Simulation summary

KNpO2(CO3) (P63/mmc)
functional: r2SCAN
absolute local spin moment on Np including SOC: 1.48 μ_B

Ca3UO6 (tricalcium uranate) (P21/c)
functional: r2SCAN
main component Vzz of the EFG tensor at U: 20.3 ×10²¹ V/m²
asymmetry parameter of the electric field gradient at U: 0.53

Ti4CrAl3 (P4/mmm)
functional: r2SCAN
volume: 16 Å³ per atom

ScPdZnAl (F-43m)
functional: HSE06
calculated band gap: 0.0 eV